First-principles data

We ran r²SCAN-D4//ωB97X-D3(BJ) on the gas-phase ion-pair formation e⁻ + NiF2 → NiF⁺ + F⁻ + e⁻ (remark: not checked against measurements) and found that its minimum energy thermochemically required for the reaction at 0 K is 11.23 eV.

When the gas-phase dissociative ionization e⁻ + SiMe3(OH) → SiMe3 + OH⁺ + 2 e⁻ is calculated with PBE0-D3(BJ)//ωB97X-D3(BJ) (remark: not checked against measurements), the minimum energy thermochemically required for the reaction at 0 K is 18.30 eV.